Computed values

CoCl₂(10-14) plus one CoCl₂ unit, ligand transfer Cl* + Al(CH3)3 → CH3* + AlCl(CH3)2, which hands CH3 to the added Co atom (originally bonded to 4 Cl), cell area 1.49 nm² by r2SCAN+rVV10 (remark: not checked against measurements) → pre-reaction adsorption energy, negative for a bound state -1.53 eV, reaction energy at infinite separation of both reactants and products -0.04 eV
gas-phase silylation W((CH3)3CN)2(N(CH3)2)2 + SiH4 → W((CH3)3CN)2(N(CH3)2)(SiH3) + HN(CH3)2 by transition-state theory with Eckart tunneling on PBE0-D3(BJ)//ωB97X-D3(BJ) (remark: not checked against measurements) → decadic logarithm of the reaction rate constant in cm³ per molecule per second at 100 °C in the high-pressure limit -30.4, decadic logarithm of the reaction rate constant in cm³ per molecule per second at 200 °C in the high-pressure limit -26.8, decadic logarithm of the reaction rate constant in cm³ per molecule per second at 300 °C in the high-pressure limit -24.4, decadic logarithm of the reaction rate constant in cm³ per molecule per second at 400 °C in the high-pressure limit -22.7